| formula | space group | method | ΔHf [eV per atom] |
|---|---|---|---|
| cubic Ce3CmO8 | Pm-3m | DFT (r2SCAN) | -3.54 |
| orthorhombic BiHf23O48 | F222 | DFT (r2SCAN) | -3.63 |
| Pb7LaGdTh7Cl48 | P1 | r²SCAN+rVV10 | -2.18 |
| cubic Mg3ZnS4 | P-43m | DFT (r2SCAN) | -1.47 |